DFT results

- ordered MoS1.25Se0.75 (P3m1), Sb_S (site 1 of 5), 6.67% Sb doping: rev-vdW-DF2 (remark: doubtful) total spin magnetic moment of the cell 0.196 μ_B, max. atomic spin moment m_s 0.024 μ_B
- 4H-zinc sulphide, Cr_Zn (site 1 of 2), site fraction 1/16: GGA-PBEsol total spin magnetic moment of the cell 4 μ_B, max. atomic spin moment m_s 3.270 μ_B
- Sc2S3 (scandium sesquisulfide) (Fddd), Bi_S (site 1 of 2), site fraction 1/24: r²SCAN total spin magnetic moment of the cell 1 μ_B, max. atomic spin moment m_s 0.352 μ_B
- beta-BiCsS2, V_Cs[0], supercell of 32 atoms: GGA-PBEsol (remark: doubtful: the moment doesn't fit the electron count, so bands are partly filled on this k-mesh) total spin magnetic moment of the cell 0.703 μ_B, max. atomic spin moment m_s 0.093 μ_B
- ordered AgCl0.75Br0.25 (I-42m), Te_Cl (site 2 of 2), site fraction 1/12: MS-B86bl (remark: doubtful) total spin magnetic moment of the cell 0.333 μ_B, max. atomic spin moment m_s 0.086 μ_B
- CaV2O6 (calcium metavanadate) (C2/m), Se_V, site fraction 1/6: GGA-PBEsol total spin magnetic moment of the cell 1 μ_B, max. atomic spin moment m_s 0.155 μ_B
- VInCsCl6 (P312), neutral interstitial vanadium, supercell of 27 atoms: DFT-LDA (remark: not the ground state; doubtful: the moment doesn't fit the electron count, so bands are partly filled on this k-mesh) total spin magnetic moment of the cell 8.269 μ_B, max. atomic spin moment m_s 2.142 μ_B
- CuI2O6 (P21/m), neutral Cu vacancy, 36-atom cell: r²SCAN+D3(BJ) total spin magnetic moment of the cell 1 μ_B, max. atomic spin moment m_s 0.761 μ_B